First-principles data

Compound	Symmetry	System	Functional	Remark	Isotropic ¹¹⁹Sn hyperfine coupling constant A_iso [MHz]	A_dip(¹¹⁹Sn) (A∥ = A_iso + 2A_dip) [MHz]
rutile tin(IV) oxide	No. 136	platinum substitutional on tin, charge +1, spin 1/2, about D2h symmetry, nucleus: Sn with 6 O at 2.06 to 2.07 Å, 4.77 Å from the atom with the most spin, mean of 4 alike	PBEsol on HSE06 geometries	the isotropic part lacks core polarization	4.59	-0.34
alpha-quartz silicon(IV) oxide	No. 154	tin substitutional on silicon paired with a sulfur substitutional on oxygen, charge +3, spin 1/2, about C1 symmetry, nucleus: Sn with 3 O at 1.91 to 2.24 Å and 1 Si at 2.62 Å, part of the defect, 3.54 Å from the atom with the most spin	HSE	the isotropic part lacks core polarization	-2.77	-1.81